First-principles data

formula, symmetry, case, functional, theoretical band gap [eV]
Ti13Ni2, P-1, "(010) surface, 12.8 Å film", vdW-DF2, 0.00